First-principles data

| Formula | Space group | Case | Functional | Remark | Result | observed |
|---|---|---|---|---|---|---|
| InGaAlAs3 | Imm2, orthorhombic | (010) facet, 8.2 Å slab | PBEsol+D3 | - | ionization potential 5.0 eV | - |
| GaAl3AsSb3 | R3m, rhombohedral | (11-20) facet, 4.3 Å slab | LDA | - | ionization potential 5.2 eV | - |
| PtPdGeSi | Pmn21, orthorhombic | (100) facet, 3.6 Å slab | PBEsol | - | mean distance to the nearest neighbour 2.420 Å; distance between the film's outermost nuclei 2.894 Å; shortest distance between two atoms 2.381 Å | - |
| In2Ga3P5 | Cm, monoclinic | (010) facet, 4.0 Å slab | r²SCAN | doubtful: it includes the strain energy of another functional's geometry | surface energy 0.6 J/m2 | - |
| NiPt2Fe3 | C2/m, monoclinic | - | PBE | - | magnetic moment 1.6 μB/atom | - |
| Ga3Sb2P | Imm2, orthorhombic | - | PBE+D3(BJ) | - | formation energy -0.2 eV/atom | - |
| GaP | R-3m | neutral F interstitial, 28-atom cell, P-rich | PET-MAD-S 1.6 (machine-learned potential) | doubtful | formation energy -2.6 eV | - |
| GaSb | I-4m2 | - | revTPSS | - | density of states within about 0.4 eV of the Fermi level 0.380 states/eV per atom | - |
| rutile-type SiO2 | - | (100) facet, 8.4 Å slab | PBEsol | - | ionization potential 8.7 eV | SiO2 (amorphous): ionisation energy 9.4 eV |
| hexagonal CsCdBr3 | - | - | PBE | - | lattice constant a 7.894 Å; lattice constant c 6.920 Å; density 4.313 g/cm³; mean distance to the nearest neighbour 3.046 Å; shortest distance between two atoms 2.820 Å | a = 7.681, c = 6.726 Å (hexagonal), density 4.77 g/cm³ (hexagonal) |
| InGaSb2 | P3m1, trigonal | neutral antimony antisite on the indium site, 36-atom supercell, elemental reference states | PBEsol | doubtful | formation energy 1.2 eV | - |
| ScIn3 | - | (111) film, about 13 Å thick | PBE | - | calculated band gap 0.0 eV | - |
| La2Si3N4O3 | P-421m, tetragonal | (100) facet, 7.8 Å slab | PBEsol | - | ionization potential 3.9 eV | - |
| In2Ga2Se3Te | P3m1, trigonal | selenium-site antimony (site 1 of 3), 1 of 12 replaced | PBE+D3(BJ) | doubtful | net spin moment of the cell 0.214 μB; largest spin moment on one atom 0.044 μB | - |
| Ta2VCN2 | Amm2, orthorhombic | (010) facet, 18.1 Å slab | PBE | - | mean distance to the nearest neighbour 1.994 Å; distance between the film's outermost nuclei 16.84 Å; shortest distance between two atoms 1.878 Å | - |
| MnPd4Zn | P21/m, monoclinic | - | MACE-MPA-0 (machine-learned potential) | not the ground state; without LO-TO splitting | highest zone-center phonon 209 cm-1 | - |
| Al3InPAs3 | Pm, monoclinic | neutral phosphorus self-interstitial, cell size N_atoms = 32 | r²SCAN | - | largest spin moment on one atom 0.141 μB | - |
| Ga2Al3P5 | Cm, monoclinic | (010) facet, 3.9 Å slab | PBEsol | - | electron affinity 3.9 eV | - |
| Li4Zn4As3P | P-43m, cubic | - | PBE | - | formation energy -0.5 eV/atom | - |
| Lu2Pt2BiSb | R3m, rhombohedral | (11-20) facet, 4.6 Å slab | PBEsol | - | mean distance to the nearest neighbour 2.656 Å; distance between the film's outermost nuclei 2.833 Å; shortest distance between two atoms 2.579 Å | - |
| antiperovskite Sc3InN | Pm-3m, cubic | - | optB88-vdW | - | density of states within about 0.4 eV of the Fermi level 0.468 states/eV per atom | - |
| chalcopyrite InGaP2 | - | - | PW91 | - | calculated widest gap near the Fermi level 1.169 eV; calculated gap between filled and empty levels 1.169 eV | Ga0.5In0.5P (alloy, F-43m): band gap 1.9 eV (298 K, direct, disordered, lattice-matched to GaAs, spectroscopic ellipsometry) |
| Zn5SeTe4 | I-4, tetragonal | - | PBEsol | - | hole mass (harmonic mean over directions) 0.190 m_e; shear modulus (Hill average) 24.91 GPa; Young's modulus (Hill average) 64.48 GPa; elastic constant C11 79.67 GPa; elastic constant C12 34.91 GPa | - |
| alpha-Ta | - | - | r²SCAN+rVV10 | - | density of states within about 0.2 eV of the Fermi level 1.279 states/eV per atom; mean Fermi velocity 6.123 10⁵ m/s | - |
| Ni2CuAl3 | Cmmm, orthorhombic | - | PBE | - | density of states within about 0.2 eV of the Fermi level 0.271 states/eV per atom | - |
| AlB2-type ZrB2 | P6/mmm | Cl substituting for B, 1 in 16 | r²SCAN | - | mean distance from the doped site to its 3 nearest neighbours 2.618 Å; change in volume per atom 7.223 % | - |
| SnSi2GeO8 | P2, monoclinic | - | MS2 | doubtful: it includes the strain energy of another functional's geometry | formation energy -2.2 eV/atom | - |
| IrPt4 | I4/m, tetragonal | platinum-site gallium, Ga doping level: 25% | PBEsol | - | density of states within about 0.4 eV of the Fermi level 0.970 states/eV per atom | - |
| Zn5S2Se2Te | I-4m2, tetragonal | (100) facet, 4.0 Å slab | PBE | - | electron affinity 3.4 eV | - |
| CsTaTe3 | P63/mmc, hexagonal | (10-10) facet, 6.9 Å slab | PBEsol | - | surface energy 0.1 J/m2 | - |
| MgCdZn2Sn2O8 | C2/m, monoclinic | - | SevenNet-l3i5 (machine-learned potential) | - | volume 13 Å³/atom | - |
| rucklidgeite (PbBi2Te4) | - | ultrathin sheet, 2-layer | rev-vdW-DF2 | - | ionization potential 5.2 eV | - |